DFT results

compound & space group & system & method & remark & result \\
\hline
CdB2GeO6 & R-3 & Be substituting for B, 1 in 8 & r2SCAN meta-GGA & - & substitution energy 2.77 eV \\
V3SiC & Cmcm & (110) facet, 5.8 Å slab & HSE06 hybrid DFT & - & calculated band gap 0.00 eV \\
Hf2TiNbN4 & R3m & (11-20) facet, 6.2 Å slab & r2SCAN+D3(BJ) & doubtful: it includes the strain energy of another functional's geometry & surface energy 3.06 J/m2 \\
TaRuCu2 & I4/mmm & Co-for-Ru substitution (Co_Ru), 1 of 9 replaced & r2SCAN+rVV10 & - & density of states within about 0.4 eV of the Fermi level 0.363 states/eV per atom \\
TaW2N3 & P3m1 & - & HSE06 hybrid DFT & - & density of states within about 0.4 eV of the Fermi level 0.494 states/eV per atom \\
FeIr2 & C2/m & (100) facet, 9.3 Å slab & PBEsol+DMFT & not the ground state & largest lasting moment of a d shell in the paramagnet 2.009 μB; largest instantaneous moment of a d shell 2.511 μB \\
AmI2 & P21/c & - & MVS & - & largest spin moment on one atom 6.848 μB \\
Pb3SnSe4 & C2/m & (010) facet, 4.3 Å slab & r2SCAN meta-GGA & - & surface energy 0.20 J/m2 \\
Ti2CuAlPt & Amm2 & - & PET-OMat-S (machine-learned potential) & - & elastic Debye temperature 275.1 K \\
PdZn5 & P-62m & neutral Pd vacancy, 36-atom cell, Pd-rich & mBEEF & doubtful: it includes the strain energy of another functional's geometry & formation energy 1.95 eV \\
EuLaI4 & C2/c & Te-for-I substitution (Te_I) (site 2 of 2), 1 of 16 replaced & GGA-PBEsol & doubtful & density of states within about 0.4 eV of the Fermi level 0.420 states/eV per atom; spin polarisation near the Fermi level 60.61 % \\
TaWMo2N4 & C2 & neutral N vacancy defect (v_N) (next to 3 Mo, 1 Ta and 2 W), 24-site supercell & r2SCAN meta-GGA & - & density of states within about 0.4 eV of the Fermi level 0.376 states/eV per atom \\